Calculated properties

* 4H-carborundum, C-site F (FC), 4H polytype, charge +2, spin 1/2, on the quasi-cubic site of C, about Cs symmetry, nucleus: F with 2 Si at 1.87 to 1.90 Å, part of the defect, 2.5 Å from the atom with the most spin: PBEsol on HSE06 geometries (remark: this charge is never the stable one) N↑ − N↓ in the atom's Voronoi cell 0.113 electrons
* zircon-type hafnium(IV) silicate, Si-site B (BSi), charge 0, spin 1/2, about Cs symmetry, nucleus: Hf with 8 O at 2.12 to 2.31 Å, 4.42 Å from the atom with the most spin: DD-PBE0 on HSE06 geometries N↑ − N↓ in the atom's Voronoi cell -0.001 electrons
* diamond cubic Si in Fd-3m, C on Si's site next to N on Si's site, charge 0, spin 1/2, about C3v symmetry, nucleus: Si with 1 C at 1.90 Å and 3 Si at 2.38 to 2.41 Å, 1.9 Å from the atom with the most spin, mean of 3 alike: r2SCAN on HSE06 geometries (remark: sensitive to the k-mesh) N↑ − N↓ in the atom's Voronoi cell 0.000 electrons
* β-trisilicon tetranitride, Si-site Fe (FeSi), charge -1, spin 5/2, about Cs symmetry, nucleus: Fe with 4 N at 1.89 to 1.90 Å, part of the defect and with the most spin: PBEsol on HSE06 geometries N↑ − N↓ in the atom's Voronoi cell 3.782 electrons
* monoclinic HfO2 in P21/c, N on O's site next to interstitial H, charge -1, spin 1/2, on the O site with 3 Hf at a mean 2.08 Å, about C1 symmetry, nucleus: Hf with 7 O at 2.02 to 2.26 Å, 3.31 Å from the atom with the most spin: DD-PBE0 on HSE06 geometries (remark: this charge is never the stable one) N↑ − N↓ in the atom's Voronoi cell 0.075 electrons
* hexagonal La2O3 in P-3m1, interstitial O, charge +1, spin 1/2, about Ci symmetry, nucleus: La with 7 O at 2.29 to 2.73 Å, 2.58 Å from the atom with the most spin, mean of 2 alike: HSE06 (remark: this charge is never the stable one) N↑ − N↓ in the atom's Voronoi cell -0.001 electrons, d-projected spin magnetization within the atom's PAW sphere -0.002 electrons
* Si2N2O in Cmc21, Fe on Si's site, charge 0, spin 2, about C1 symmetry, nucleus: Si with 1 O at 1.62 Å and 3 N at 1.70 to 1.73 Å, 3.11 Å from the atom with the most spin: HSE06 N↑ − N↓ in the atom's Voronoi cell 0.017 electrons, s-orbital spin population in the atom's PAW sphere 0.002 electrons, integrated p spin density inside the atomic PAW sphere 0.005 electrons, d-projected spin magnetization within the atom's PAW sphere 0.006 electrons
* zinc-blende GeSi, H–vacancy complex (Hᵢ–V_{Si}), an ordered alloy, charge 0, spin 1/2, about Cs symmetry, nucleus: Ge with 3 Si at 2.39 to 2.40 Å, with the most spin: PBEsol on HSE06 geometries N↑ − N↓ in the atom's Voronoi cell 0.293 electrons
* wurtzite aluminium nitride, Al-site P (PAl), charge -1, spin 1/2, about Cs symmetry, nucleus: P with 2 N at 1.77 Å, part of the defect and with the most spin: PBEsol on HSE06 geometries (remark: this charge is never the stable one) N↑ − N↓ in the atom's Voronoi cell 0.461 electrons
* monoclinic zirconium(IV) oxide, H–C complex (Hᵢ–C_{O}), charge 0, spin 1/2, on the O site with 3 Zr at a mean 2.09 Å, about C1 symmetry, nucleus: C with 1 H at 1.10 Å and 3 Zr at 2.20 to 2.33 Å, part of the defect and with the most spin: r2SCAN on HSE06 geometries (remark: this charge is never the stable one) N↑ − N↓ in the atom's Voronoi cell 0.683 electrons
* α-quartz silicon(IV) oxide in P3₂21, no. 154, F–Mg complex (Fᵢ–Mg_{Si}), charge -2, spin 1/2, about C1 symmetry, nucleus: Si with 4 O at 1.64 to 1.69 Å and 1 F at 1.77 Å, 1.67 Å from the atom with the most spin: HSE06 N↑ − N↓ in the atom's Voronoi cell -0.015 electrons, s-orbital spin population in the atom's PAW sphere -0.004 electrons, integrated p spin density inside the atomic PAW sphere -0.009 electrons, d-projected spin magnetization within the atom's PAW sphere -0.004 electrons
* α-Al2O3 in R-3c, N on O's site next to N on O's site, charge -1, spin 1/2, about C1 symmetry, nucleus: Al with 2 N at 1.84 to 1.99 Å and 4 O at 1.87 to 2.09 Å, 1.99 Å from the atom with the most spin: HSE06 N↑ − N↓ in the atom's Voronoi cell 0.000 electrons, s-orbital spin population in the atom's PAW sphere -0.003 electrons, d-projected spin magnetization within the atom's PAW sphere 0.004 electrons
* zinc-blende gallium monoarsenide in F-43m, no. 216, As-site O (OAs), charge 0, spin 1/2, about C3v symmetry, nucleus: Ga with 4 As at 2.45 to 2.46 Å, 4.05 Å from the atom with the most spin, mean of 3 alike: DD-PBE0 on HSE06 geometries (remark: this charge is never the stable one) N↑ − N↓ in the atom's Voronoi cell 0.024 electrons